amorphous InGaZnO4 of low density (5.24 g/cm³), In atom (bonded to 5 O at 2.06 to 2.23 Å), defect-free, quenched sample 4 by r2SCAN with semicore states (remark: such values missed their lab check, which had only other elements; a learned potential made the glass) => ¹¹⁵In quadrupolar coupling constant C_Q -178 MHz
non-crystalline In–Ga–Zn oxide with [In]:[Ga]:[Zn] = 2:1:2, In atom (bonded to 6 O; 3.78 Å from the defect) at interstitial H (charge -1; as H on metal; nearest metals Zn at 1.6 Å, In at 2.0 Å, Zn at 2.8 Å, Zn at 3.5 Å and Zn at 3.6 Å) by r2SCAN meta-GGA (remark: such values missed their lab check, which had only other elements; a learned potential made the glass; usually not the lowest form at this charge) => ¹¹⁵In quadrupolar coupling constant C_Q -264 MHz, EFG tensor asymmetry 0.15